Simulation summary

Formula; Case; Theory; Remark; Result
gaseous NH2Br; name: bromoamine; B2GP-PLYP-D3(BJ)//ωB97X-D3(BJ); not checked against measurements; "ionization energy (adiabatic) 9.32 eV; adiabatic electron affinity (anion is a weakly bound complex of fragments) 1.58 eV; anion vertical detachment energy (anion consists of loosely bound fragments) 3.67 eV"
gaseous SiH2I2; name: diiodosilane; CCSD(T)//ωB97X-D3(BJ); not checked against measurements; "IE_ad (rearranged cation structure) 9.33 eV; EA (adiabatic) 1.11 eV; negative-ion vertical detachment energy 2.43 eV"
gaseous HOSO3; -; ωB97M-V//ωB97X-D3(BJ); not checked against measurements; ionization energy (adiabatic) 11.80 eV
gaseous FeCp(SiH3)(CO)2; name: dicarbonyl(cyclopentadienyl)(silyl)iron; PBE0-D3(BJ)//ωB97X-D3(BJ); "not checked against measurements; the double hybrid and the other functionals disagree"; ionization energy (adiabatic) 7.47 eV
gaseous In(nBu); name: butylindium; ωB97M-V//ωB97X-D3(BJ); not checked against measurements; ionization energy (adiabatic) 6.86 eV
gaseous SiH3SiHN(CH(CH3)2)2; -; ωB97M-V//ωB97X-D3(BJ); not checked against measurements; ionization energy (adiabatic) 5.73 eV
gaseous SBr; name: sulfur monobromide; B2GP-PLYP-D3(BJ)//ωB97X-D3(BJ); -; ionization energy (adiabatic) 9.29 eV
gaseous (CH3)2SiOSi(CH3)2OSi(CH3)3; -; ωB97M-V//ωB97X-D3(BJ); not checked against measurements; ionization energy (adiabatic) 5.41 eV
gaseous ZrI3; name: zirconium triiodide; B2GP-PLYP-D3(BJ)//ωB97X-D3(BJ); not checked against measurements; ionization energy (adiabatic) 7.23 eV
gaseous MoF5(NHMe); name: pentafluoro(methylamido)molybdenum; ωB97M-V//ωB97X-D3(BJ); "not checked against measurements; the ion is at best metastable"; ionization energy (adiabatic) 9.70 eV
gaseous C7H4N (SMILES N#Cc1[c]cccc1); -; ωB97M-V//ωB97X-D3(BJ); not checked against measurements; ionization energy (adiabatic) 8.90 eV
gaseous CoH(CO)2; name: dicarbonylhydridocobalt; B2GP-PLYP-D3(BJ)//ωB97X-D3(BJ); "not checked against measurements; spin-contaminated"; ionization energy (adiabatic) 7.65 eV
gaseous AlF(NH2)2; name: diamidofluoroaluminium; PBE0-D3(BJ)//ωB97X-D3(BJ); not checked against measurements; ionization energy (adiabatic) 9.35 eV
gaseous SiH2(hmds); name: (bis(trimethylsilyl)amido)dihydridosilicon; ωB97M-V//ωB97X-D3(BJ); not checked against measurements; ionization energy (adiabatic) 5.90 eV
gaseous SiH2Cl; name: chlorosilyl radical; CCSD(T)//ωB97X-D3(BJ); -; "ionization energy (adiabatic) 7.85 eV; EA (adiabatic) 1.85 eV"
gaseous SbOBr2; name: dibromooxoantimony; CCSD(T)//ωB97X-D3(BJ); not checked against measurements; "IE_ad (rearranged cation structure) 8.69 eV; vertical electron affinity 3.80 eV; EA (adiabatic) 4.24 eV; negative-ion vertical detachment energy 4.45 eV"
gaseous CoMe(CO)2; name: dicarbonyl(methyl)cobalt; r2SCAN-D4//ωB97X-D3(BJ); "not checked against measurements; a ground state's spin is unsure"; ionization energy (adiabatic) 7.71 eV
gaseous BCl3(PH3); name: trichloro(phosphine)boron; B2GP-PLYP-D3(BJ)//ωB97X-D3(BJ); "not checked against measurements; DFT may falsely share the charge between the ion's pieces"; adiabatic ionization potential (cation consists of loosely bound fragments) 9.41 eV
gaseous GeMe2(NCO); name: (isocyanato)dimethylgermanium; ωB97M-V//ωB97X-D3(BJ); not checked against measurements; ionization energy (adiabatic) 6.79 eV
gaseous 4-CF3C6H4NH2; name: 4-(trifluoromethyl)aniline; r2SCAN-D4//ωB97X-D3(BJ); -; ionization energy (adiabatic) 7.90 eV
gaseous AsPh; name: phenylarsenic; ωB97M-V//ωB97X-D3(BJ); not checked against measurements; ionization energy (adiabatic) 7.70 eV
gaseous AsMe; name: methylarsenic; B2GP-PLYP-D3(BJ)//ωB97X-D3(BJ); -; ionization energy (adiabatic) 8.54 eV
gaseous ScCl(OMe); name: chloro(methoxo)scandium; ωB97M-V//ωB97X-D3(BJ); not checked against measurements; ionization energy (adiabatic) 6.36 eV
gaseous ZnMeCl; name: chloro(methyl)zinc; r2SCAN-D4//ωB97X-D3(BJ); not checked against measurements; "ionization energy (adiabatic) 10.21 eV; EA (adiabatic) 0.25 eV; negative-ion vertical detachment energy 1.32 eV"